hexagonal delafossite YCuO2, under biaxial strain of -4.5% in the (0001) plane by r2SCAN -> volume per atom 14.4 A^3/atom
tetragonal Ag3 Ga1 Sr1 (space group #107) by PBEsol -> volume per atom 22.0 A^3/atom